First-principles data

DFT-HSE06 predicts that the (001) face of NbNiB2 (space group #62) (4.1 Å film) has an electron work function of 4.7 eV.
Experiment gives Ru (hcp, P63/mmc) a work function of 4.52 eV (photoelectric). DFT-PBEsol predicts that the (10-11) face of hcp Ru (space group #194) (6.1 Å film) has an electron work function of 5.0 eV.
DFT (LDA) predicts that the (100) surface of MgZrRh (space group P4/nmm) (9.7 Å film) has an electron work function of 3.4 eV.
DFT-PBEsol gives the (010) face of Sr2MgPt2Sn3 (space group #8) (8.8 Å film) an electron work function of 3.7 eV.
r2SCAN+SOC predicts that the (010) face of HfTiBi (space group #62) (7.6 Å film) has an electron work function of 3.7 eV.
HSE12s predicts that the (100) surface of Ti2TaNi2Al5 (space group P4/mbm) (8.6 Å film) has an electron work function of 4.0 eV.
DFT-r2SCAN predicts that the (001) face of BaIrO5 (space group #2) (13.2 Å film) has an electron work function of 4.8 eV.
DFT-PBEsol gives the (11-20) surface of TiMo2SiC4 (space group P3m1) (6.6 Å film) an electron work function of 4.3 eV.
N12 predicts that the (010) face of Pd4Ni2Ge2Si (space group #38) (5.4 Å film) has an electron work function of 4.3 eV.
DFT-r2SCAN gives the (100) face of Nb6VPd (space group #139) (9.1 Å film) an electron work function of 4.4 eV.
vdW-DF3-opt2 predicts that As incorporated on the S sublattice in a sheet of ZrS2 (1 in 24) (remark: doubtful) has an electron work function of 6.4 eV.
r2SCAN+D3(BJ)-ATM predicts that the (101) face of Nb5Al3 (space group #140) (11.3 Å film) has an electron work function of 4.1 eV.
DFT-r2SCAN gives a (110)-oriented film of FeCoAl2 (about 8 Å thick) (remark: doubtful) an electron work function of 4.7 eV.
DFT-r2SCAN gives the (110) surface of CoAg3Zn4 (space group P4/mmm) (6.0 Å film) an electron work function of 4.4 eV.
DFT (LDA) predicts that a two-dimensional crystal of PtPd3Se8 (space group #12) (2 layers) has an electron work function of 5.3 eV.
DFT-r2SCAN predicts that the (010) face of VNiSi (space group #62) (5.3 Å film) (remark: doubtful) has an electron work function of 4.6 eV.
DFT-PBEsol gives a (001)-oriented film of YRuSn2 (about 11 Å thick (on the ordered crystal's own axes), with Ga for the outermost Sn) an electron work function of 4.3 eV.
HSE12s predicts that the (100) face of V7Co (space group #139) (6.2 Å film) has an electron work function of 4.8 eV.
optB86b-vdW gives the (110) face of Pd3In2Sb (space group #63) (12.2 Å film) an electron work function of 4.6 eV.
DFT-HSE06 gives the (001) face of CrAl12 (space group #204) (3.7 Å film) an electron work function of 3.9 eV.
DFT-r2SCAN predicts that the (010) face of IrIn3 (space group #62) (4.2 Å film) has an electron work function of 4.1 eV.
DFT-r2SCAN predicts that the (001) face of TaNb2 (space group #139) (14.8 Å film) has an electron work function of 3.6 eV.
DFT-HSE06 predicts that the (11-20) face of SrYZn2Ga2 (space group #164) (6.7 Å film) has an electron work function of 3.9 eV.
DFT (LDA) predicts that the (010) face of Sr2GaSbP (space group #11) (6.6 Å film) has an electron work function of 3.5 eV.
DFT-r2SCAN gives a (0001) film of Ni2Sn3 (about 11 Å thick, with Co for the outermost Ni) (remark: doubtful) an electron work function of 3.9 eV.
DFT-PBEsol gives the (001) face of SrMg2Rh (space group #63) (8.0 Å film) an electron work function of 3.5 eV.
vdW-DF-C09 predicts that the (101) face of Cr2Rh3Zn (space group #123) (8.5 Å film) has an electron work function of 4.0 eV.
mBEEF predicts that the (100) surface of Mg3La2Pd2 (space group C2/m) (4.8 Å film) has an electron work function of 2.7 eV.
vdW-DF3-opt1 predicts that the (10-10) face of Zr3IrRh2Zn3 (space group #189) (18.8 Å film) has an electron work function of 4.1 eV.
r2SCAN+D4 gives the (100) surface of LaZnAl (space group Imm2) (9.2 Å film) an electron work function of 3.4 eV.
r2SCAN+SOC predicts that the (100) face of BaZrIr (space group #129) (9.3 Å film) has an electron work function of 2.6 eV.
DFT-r2SCAN predicts that the (100) face of MnNi2Cu (space group #139) (3.6 Å film) has an electron work function of 4.4 eV.